At the MACE-MPA-0 (machine-learned potential) level, HfNbRuZn (No. 139) (under +1.12% shear between [001] and [110]) (remark: doubtful: it relaxed to a cell whose proportions differ from the given one's by over 8%; without LO-TO splitting) shows an ω_max(Γ) of 200 cm⁻¹.
At the DFT (PBEsol) level, AgCu (No. 194) (remark: without LO-TO splitting) shows an ω_max(Γ) of 283 cm⁻¹.